Calculated properties

formula	case	functional	remark	vertical ionization energy [eV]	IP_ad [eV]	E(neutral) − E(anion) with both at the neutral equilibrium geometry [eV]	adiabatic electron affinity EA_ad [eV]	vertical electron detachment energy of the anion [eV]
gaseous Al(GeH3)Cl2	name: dichloro(germyl)aluminium	PBE0-D3(BJ)//ωB97X-D3(BJ)	not checked against measurements	10.17	9.29	0.35	1.37	2.33